Calculated properties

When a surface Al atom (bonded to 3 O, and to F of the adsorbate; 0.2 Å above the adsorbate-free surface's top heavy atom) beside intact adsorbed CH2F2 on bare (0001) surface of α-Al2O3 (adsorbed at a surface density of 0.73 × 10¹⁴ per cm²) is calculated with r²SCAN ΔSCF on r²SCAN+rVV10 geometries (remark: its lab check passed, but had no case like this; its calibration, in a metal, may not carry over), the Al 2p3/2 binding energy (referenced to the vacuum level of the adsorbate-free surface, calibrated to one measured line) is 78.96 eV.
When a surface Al atom (bonded to 7 Al, and to N of the adsorbate; 0.3 Å above the adsorbate-free surface's top heavy atom) beside intact adsorbed N2H4 on Al(111) (clean surface) (adsorbed at a surface density of 0.91 × 10¹⁴ per cm²) is calculated with RPBE ΔSCF on r²SCAN+rVV10 geometries (remark: its lab check passed, but had no case like this), the Al 2p3/2 core-level binding energy (CLBE, Fermi-level reference, aligned to one measured peak) is 73.05 eV and the Al 2p3/2 binding energy shift relative to the substrate peak is 0.41 eV.